{"formula": "Ta2WV3C6", "sg": "C2/m", "case": "neutral Ta-on-V antisite (site 2 of 2), 24-atom cell", "xc": "rev-vdW-DF2", "density of states within about 0.4 eV of the Fermi level [states/eV per atom]": 0.428}
{"formula": "tetragonal Ca1 Co1 Ge2 Mn1", "sg": "I-4m2, #119", "case": "Ge_Mn^{0} defect, 25-atom host supercell", "xc": "DFT-PBEsol", "density of states within about 0.4 eV of the Fermi level [states/eV per atom]": 0.654, "spin polarisation near the Fermi level [%]": -15.79, "net spin moment of the cell [μB]": 9.621, "largest spin moment on one atom [μB]": 2.264}